[DFT (r2SCAN)] BiTmSr2O6 (#148): E(VB) − E(VB−1) = 0.03 eV
[DFT (r2SCAN)] Ir2ZnSn (I4/mmm): absorptive part of the interband relative permittivity at 3 eV = 11, absorptive part of the interband relative permittivity at 5 eV = 7.7
[DFT (r2SCAN)] Ga7MgLa2 (#115): second-order elastic constant C11 = 93.4 GPa, second-order elastic constant C12 = 53.7 GPa, second-order elastic constant C13 = 59.7 GPa, second-order elastic constant C33 = 94.3 GPa, second-order elastic constant C44 = 36.1 GPa, second-order elastic constant C66 = 43.5 GPa
[DFT (r2SCAN)] HfZrTiNi2Pd2As4 (Pm): Fermi-level DOS projected onto As 4p orbitals (per eV per As atom) = 0.065
[DFT (r2SCAN)] AmCa2Na3O6 (#12): hole effective density of states (Nv) at 300 K = 1e+21 cm⁻³, energy offset ΔE to the next same-spin valence band = 0.00 eV, splitting between the highest spin-up and highest spin-down valence states = 1.01 eV
[r2SCAN+rVV10] C20H18Br4Cl2I2N2O2 (P-1): zz component of the Cl electric-field-gradient tensor in its principal axis system = 37.6 ×10²¹ V/m², Cl-site field-gradient asymmetry parameter = 0.14, absolute value of the nuclear quadrupole coupling constant of chlorine = 74.2 MHz, highest nuclear quadrupole resonance frequency of chlorine = 37.2 MHz
[DFT (r2SCAN)] Fe2Si (#123): volume-specific absorption cross-section σ_abs/V of a small sphere in H₂O (400–700 nm) = 12 μm²/μm³, volume-specific absorption cross-section σ_abs/V of a small sphere in H₂O (700–1350 nm) = 4.6 μm²/μm³
[DFT (r2SCAN)] Co3MnTe4 (P-43m): average volume per atom = 26.2 A^3/atom
[DFT (r2SCAN)] Ca2Pd3AgGe4 (P-4m2): volume-specific absorption cross-section σ_abs/V of a small sphere in H₂O (400–700 nm) = 38 μm²/μm³, volume-specific absorption cross-section σ_abs/V of a small sphere in H₂O (700–1350 nm) = 3.9 μm²/μm³
[DFT (r2SCAN)] Au6PdTi (#12): shear elastic modulus = 34.9 GPa, Young's modulus of elasticity = 97.6 GPa, Poisson ratio (ν) = 0.40, calculated density = 16.4 g/cm^3, incompressibility K = 159 GPa, universal elastic anisotropy index = 1.3
[r2SCAN+rVV10] BaAs2S4 (#14): CBM effective mass = 1.30 m₀
[hybrid DFT (HSE06)] RePm6O12 (#148) (remark: 4f moments left out): maximum magnitude of the atomic-sphere moment μ(Re) = 0.47 μB
[DFT (r2SCAN)] NpCu2CeO2S2 (#99): site-projected magnetic moment of Ce = 0.93 μB, site-projected magnetic moment of Np = 3.30 μB
[r2SCAN+rVV10] AuLa3N (#46): La 5d electron count per atom (filled states) = 2.0, La 5d-band center vs. EF (occupied states) = -1.86 eV, La 4f electron count per atom (filled states) = 0.2, La 4f-band center vs. EF (occupied states) = -2.15 eV, Au 5d electron count per atom (filled states) = 9.5, Au 5d-band center vs. EF (occupied states) = -4.73 eV
[DFT (r2SCAN)] Ba2ZnIn3 (Cm): real part of the relative permittivity at 633 nm = 2.6, imaginary part of the dielectric function at 633 nm = 24
[r2SCAN+U] Ni15Ti4O24 (P-3m1): average QTAIM charge of Ni = 1.35 e, average QTAIM charge of Ti = 2.28 e, average QTAIM charge of O = -1.22 e